G0W0 from r2SCAN gives Li2SiS3 (Cmc21) a calculated minimum direct gap minus fundamental gap from G0W0 with spin-orbit coupling of 0.21 eV.